Computed values

Co2 Nb1 Si1 (Cm, No. 8)
functional: r²SCAN
highest magnetic moment on any atom: 1.58 Bohr magnetons
magnetic polarization J: 0.00 T
Fermi-level spin polarization magnitude: 0.00 %
ferromagnetic stabilization energy relative to the lowest competing magnetic order: -8 meV per magnetic atom